Calculated properties

Task: estimate the r2SCAN result for a Ga atom (bonded to 4 O at 1.86 to 1.92 Å) in amorphous In-Ga-Zn oxide (In:Ga:Zn = 2:1:1) (defect-free, quenched sample 8) (remark: such values missed their lab check; a learned potential made the glass).
Answer: quadrupole coupling C_Q of ⁷¹Ga 14.8 MHz and field-gradient asymmetry η 0.81

Q: What does r2SCAN with HSE06 band edges give for Cd<sub>Zn</sub> in cubic Zn<sub>4</sub>SeS<sub>3</sub> (No. 215) (chemically ordered alloy) (remark: a further charge may be stable)?
A: The only stable charge is 0.00 e.

Q: What does r2SCAN+rVV10 give for the band of the O-H stretch of OH bonded to Al (2 modes per cell) at the reacting site before the step Al-O-H* + Hf(NMe2)4 → Al-O-Hf(NMe2)3* + HNMe2 (earlier: AlMe3 monomer binds at O-H and loses Me as CH4, then H2O replaces the grafted group's Me with OH, releasing CH4 (twice)) on hydroxylated α-cristobalite SiO<sub>2</sub>(101) (single silanols, 4.9 OH/nm²) (1.6 nm² supercell) (remark: such values missed their lab check in r2SCAN+rVV10)?
A: The harmonic wavenumber (intensity-weighted mean) is 3887 cm-1, the anharmonic wavenumber (Morse estimate) is 3703 cm-1 and the harmonic wavenumber with D in place of H is 2831 cm-1.

Q: What does HSE06-D3(BJ)//r2SCAN+rVV10 with a ωB97M-V cluster correction give for the reaction NH2* + aniline → NHPh* + NH3 (surface group's replacement) on NH<sub>2</sub>/NH-terminated β-Si<sub>3</sub>N<sub>4</sub>(0001) (6.0 and 6.0 nm⁻², respectively) (1.50 nm² surface cell) (remark: not checked against measurements)?
A: The activation barrier (from the adsorbed state) is 2.17 eV, the transition-state energy (relative to the separated reactants) is 1.56 eV, the reverse barrier (from the adsorbed products) is 1.69 eV and the overall barrier (largest rise from any state to a later one, desorption included) is 2.17 eV.

Task: estimate the PBEsol on HSE06 geometries result for Al on Si's site next to interstitial H in ZrSiO4 (I41/amd) (charge +1, spin 1/2, about C1 symmetry, nucleus: O with 1 Si at 1.63 Å and 2 Zr at 2.12 to 2.33 Å, 2.85 Å from the atom with the most spin).
Answer: isotropic ¹⁷O hyperfine coupling a -2.21 MHz, axial ¹⁷O hyperfine coupling b (A∥ = a + 2b) -5.63 MHz and net spin on the atom (in its Voronoi cell) 0.035 electrons

Q: What does binary-encounter-Bethe (BEB) theory on G0W0 levels//ωB97X-D3(BJ) give for gaseous GaCl2(OtBu) (name: (tert-butoxo)dichlorogallium) (remark: not checked against measurements)?
A: The total electron-impact ionization cross section at 12 eV is 0.199 Å², the total electron-impact ionization cross section at 15 eV is 2.35 Å², the total electron-impact ionization cross section at 20 eV is 7.43 Å², the total electron-impact ionization cross section at 30 eV is 14.6 Å², the total electron-impact ionization cross section at 50 eV is 20.6 Å² and the total electron-impact ionization cross section at 70 eV is 21.9 Å².

Q: What does r2SCAN+rVV10 give for Sb_5/NH-TiN(111) (full NH layer on the next N sites) (lowest-energy geometry found, no chemical reaction with the support) (remark: this method missed its lab check; the intact adatom is only metastable; an idealized termination)?
A: The binding energy per atom against isolated adatoms (positive if bound) is 1.83 eV and the energy to detach one atom as an isolated adatom is 1.66 eV.

Q: What does optB86b-vdW on r2SCAN geometries give for Ir migration by the vacancy mechanism in NbSi2 (P6222) (on Nb's site, paired with a vacancy of Nb, rich limits set by the pure elements or spontaneous vacancies, ignoring other compounds) (remark: the same calculation in r2SCAN missed its lab check; an upper bound; diffusion in real samples may be far faster)?
A: The activation energy of diffusion with equilibrium vacancies (Nb-rich) is 8.08 eV and the activation energy of diffusion with equilibrium vacancies (Si-rich) is 6.49 eV.

Q: What does r2SCAN+rVV10 give for the ligand transfer F* + MoO2Cl2 → Cl* + MoO2FCl, which hands Cl to a top La atom (originally bonded to 9 F) on LaF3(0001) (1.33 nm² cell) (remark: this method missed its lab check on barriers; a higher saddle may lie on the way; a lower path may exist)?
A: The activation barrier (from the adsorbed state) is 0.20 eV and the transition-state energy (relative to the separated reactants) is -1.19 eV.

Task: estimate the HISS result for O at an interstitial site in low-density amorphous InGaZnO<sub>4</sub>, ρ = 5.24 g cm⁻³ (where the defect of charge 0 is a peroxide species, first O coordinated to Ga at 1.89 Å and Zn at 2.11 Å, second to Ga at 1.93 Å and Zn at 2.18 Å, E<sub>F</sub> at the bottom of the conduction band, with respect to 1/2 O<sub>2</sub>) (remark: a learned potential made the glass; not checked against measurements, and a related check on crystals missed; one site in one model; includes a lasting rearrangement of the glass).
Answer: formation energy (charge -2) -2.28 eV

Task: estimate the r2SCAN result for Re<sub>Ta</sub>-V<sub>Ta</sub> in WC-type tantalum(III) nitride (at the energy minimum of the migration path) (remark: a rival form or path lies close; not checked against measurements).
Answer: relaxation volume -6.2 Å³

Task: estimate the r2SCAN+rVV10 result for the reaction Sb(CH3)3(g) → Sb(CH3)2* + CH3* (dissociative adsorption) at the two atoms of one dimer (bare As and bare As) on clean InAs(001) beta2(2x4) (for a top dimer in a 2.96 nm² periodic cell) (remark: the adsorbed state is at another site; the saddle covers only part of the step).
Answer: zero-point correction to the activation barrier (from the adsorbed state) -0.05 eV